r2SCAN meta-GGA predicts that a nitrogen atom occupying an oxygen lattice site next to a fluorine atom occupying an oxygen lattice site in C-type scandium oxide (charge 0) has a ⟨q_Bader⟩ over 2 Sc atoms at 1.7 Å from the defect centre of 2.02 e, a Bader charge of one O atom 2.6 Å from the defect center of -1.39 e, a Bader charge of one O atom 2.7 Å from the defect center of -1.39 e, a Bader charge of one O atom 2.8 Å from the defect center of -1.39 e, a Bader charge of one O atom 2.9 Å from the defect center of -1.38 e and a Bader charge of one Sc atom 2.9 Å from the defect center of 2.08 e. r2SCAN meta-GGA predicts that cleavage fracture on a (100) plane decorated with Sc_Ti substitutional defects in cubic titanium nitride (Fm-3m) (2.79 Sc per nm² or 1 per 4 primitive cells of the plane, neutral cell, cut between atomic planes 2.12 Å apart, with Ti and N outermost on both sides, with Sc in the crystal before cleaving) has a Bader charge on Sc of 1.77 e, a nearest Sc–N separation of 2.149 angstrom and an expansion perpendicular to the sheet of 0.08 angstrom. r2SCAN+rVV10 predicts that single Sc atom on S-deficient freestanding monolayer 1H-WS2, two neighbouring S atoms removed from the top surface (where it lands from above) has a Bader charge of Sc of 1.43 e, a μ_Sc (Hirshfeld) of 0.35 μB, a total spin moment of the cell of 1 μB, a minimum Sc–W separation of 2.70 angstrom and a minimum Sc–S separation of 2.77 angstrom. r2SCAN meta-GGA predicts that cleavage fracture on a (100) plane decorated with Sc_Cu substitutional defects in cubic copper (Fm-3m) (3.92 Sc per nm² or 1 per 4 primitive cells of the plane, neutral cell, cut between atomic planes 1.79 Å apart, with Sc in the crystal before cleaving) has a Bader charge on Sc of 1.48 e, a nearest Sc–Cu separation of 2.527 angstrom and an expansion perpendicular to the sheet of 0.29 angstrom. r2SCAN+rVV10 predicts that single Sc atom on freestanding 1T-ZrS2 monolayer with two S vacancies at nearest sites on opposite faces (where it lands) has a Bader charge of Sc of 1.41 e, a μ_Sc (Hirshfeld) of 0.01 μB, a total spin moment of the cell of 1 μB, a minimum Sc–S separation of 2.39 angstrom and a minimum Sc–Zr separation of 3.00 angstrom.